Task: estimate the HSE06 on r²SCAN geometries result for an O atom (bonded to 2 In and 1 Ga; 2.73 Å from the defect) at an O vacancy (charge +2; the missing O was bonded to 2 In and 1 Ga; nearest metals In at 2.2 Å, Ga at 2.3 Å, In at 2.4 Å, In at 3.3 Å and Ga at 3.6 Å) in amorphous InGaZnO4 of low density (5.53 g/cm³) (remark: such values missed their lab check; a learned potential made the glass).
Answer: nuclear quadrupole coupling constant C_Q of ¹⁷O 5.21 MHz